Simulation summary

[r2SCAN on a learned potential's paths] AuRuSc2 [No. 123], Sc_i diffusion, path: the easiest that leads in all three directions: energy barrier for 3D migration = 0.32 eV
[r2SCAN on a learned potential's paths] NiTiGe [No. 62], Ge_i diffusion, path: the easiest that leads in all three directions: energy barrier for 3D migration = 1.05 eV